[DD-PBE0 on HSE06 geometries] rutile germanium(IV) oxide, Sc_Ge, q = 0, S = 1/2, approximate Cs symmetry: sum of Ge atomic spin populations = -0.02 electrons, sum of O atomic spin populations = 1.03 electrons, sum of Sc atomic spin populations = -0.01 electrons
[DD-PBE0 on HSE06 geometries] zinc-blende Si0.5Ge0.5 (F-43m, no. 216), Nb_Si, an ordered alloy, charge 0, spin 1/2, about D2d symmetry: sum of Ge atomic spin populations = 0.08 electrons, sum of Nb atomic spin populations = 0.84 electrons, sum of Si atomic spin populations = 0.08 electrons
[DD-PBE0 on HSE06 geometries] hexagonal lanthanum sesquioxide, (V_O–Ge_La) defect complex, 0 charge state, spin-1/2, at the O site with 4 La neighbors at an average distance of 2.39 Å, near-Cs symmetry (remark: this charge is never the stable one): sum of Ge atomic spin populations = 0.52 electrons, sum of La atomic spin populations = 0.20 electrons, sum of O atomic spin populations = 0.28 electrons
[DD-PBE0 on HSE06 geometries] cubic yttrium sesquioxide (Ia-3, no. 206), (Hf_Y–Ge_Y) defect complex, net charge -1, electron spin 1/2, host Y sites with 6 bonds to O averaging 2.28 Å and 6 averaging 2.28 Å, symmetry close to C1: sum of Ge atomic spin populations = 0.55 electrons, sum of Hf atomic spin populations = 0.00 electrons, sum of O atomic spin populations = 0.29 electrons, sum of Y atomic spin populations = 0.17 electrons
[PBEsol on HSE06 geometries] diamond-cubic germanium, Hg_Ge, in the 0 charge state with spin 1, roughly C_3v point symmetry, at the measured lattice (remark: the ground state is unsure; probably depends on the cell's size; sensitive to the k-mesh): sum of Ge atomic spin populations = 1.86 electrons, sum of Hg atomic spin populations = 0.14 electrons